Q: What does r²SCAN + SOC give for Sr3ZnON2 in P4/mmm?
A: The valence-band spin splitting is 0.00 meV, the linear-in-k valence-band spin-splitting parameter is 0.00 eV Å, the CB spin splitting is 0.00 meV and the CB spin-splitting coefficient α is 0.00 eV Å.

Q: What does r²SCAN + SOC give for C3H2KN5O5 in P21/c?
A: The valence-band spin splitting is 0.00 meV, the linear-in-k valence-band spin-splitting parameter is 0.00 eV Å, the CB spin splitting is 0.00 meV and the CB spin-splitting coefficient α is 0.00 eV Å.

Task: estimate the r²SCAN + SOC result for Na2Au2P2S6 in C2.
Answer: valence-band spin splitting 15 meV and CB spin splitting 58 meV

Q: What does r²SCAN + SOC give for TlCaGaO4 in Cmcm?
A: The valence-band spin splitting is 0.00 meV, the linear-in-k valence-band spin-splitting parameter is 0.00 eV Å, the CB spin splitting is 0.00 meV and the CB spin-splitting coefficient α is 0.00 eV Å.

Task: estimate the r²SCAN + SOC result for Mg3AlSb3 in Pnma.
Answer: valence-band spin splitting 0.00 meV, linear-in-k valence-band spin-splitting parameter 0.00 eV Å, CB spin splitting 0.00 meV and CB spin-splitting coefficient α 0.00 eV Å

Q: What does r²SCAN + SOC give for Rb3Ag3MgCl8 in R-3m?
A: The valence-band spin splitting is 0.00 meV, the linear-in-k valence-band spin-splitting parameter is 0.00 eV Å, the CB spin splitting is 0.00 meV and the CB spin-splitting coefficient α is 0.00 eV Å.

Task: estimate the r²SCAN + SOC result for Au(O2)F in C2221.
Answer: valence-band spin splitting 97 meV, linear-in-k valence-band spin-splitting parameter 0.49 eV Å and CB spin splitting 87 meV

Task: estimate the r²SCAN + SOC result for NaInTeSe in Cc.
Answer: valence-band spin splitting 35 meV, linear-in-k valence-band spin-splitting parameter 0.39 eV Å, CB spin splitting 6 meV and CB spin-splitting coefficient α 0.30 eV Å

Task: estimate the r²SCAN + SOC result for TiSe3 in P21/m.
Answer: valence-band spin splitting 0.00 meV, linear-in-k valence-band spin-splitting parameter 0.00 eV Å, CB spin splitting 0.00 meV and CB spin-splitting coefficient α 0.00 eV Å

Q: What does r²SCAN + SOC give for IBrCl2 in P-1?
A: The valence-band spin splitting is 0.00 meV, the linear-in-k valence-band spin-splitting parameter is 0.00 eV Å, the CB spin splitting is 0.00 meV and the CB spin-splitting coefficient α is 0.00 eV Å.

Q: What does r²SCAN + SOC give for C21H21OP in R3?
A: The valence-band spin splitting is 0.00 meV and the CB spin splitting is 0.00 meV.

Q: What does r²SCAN + SOC give for Ba2SiSe4 in P21/m?
A: The valence-band spin splitting is 0.00 meV, the linear-in-k valence-band spin-splitting parameter is 0.00 eV Å, the CB spin splitting is 0.00 meV and the CB spin-splitting coefficient α is 0.00 eV Å.